According to PET-OMat-S (machine-learned potential), ScAgAs₂ (P4/nmm, #129) has a modulus of rigidity (Hill average) of 38.77 GPa, an E_Hill of 101.0 GPa, an elastic constant C11 of 142.5 GPa, an elastic constant C12 of 84.21 GPa, an elastic constant C13 of 56.37 GPa and an elastic constant C33 of 105.7 GPa.
At the HSE06 level, cadmium on the gallium site (Cd_Ga) in Ca₅PdGa₂ (Fmmm, #69) (sublattice concentration 1/8) (remark: doubtful: it relaxed to a cell whose proportions differ from the given one's by over 8%) shows an energy of substitution of 0.58 eV.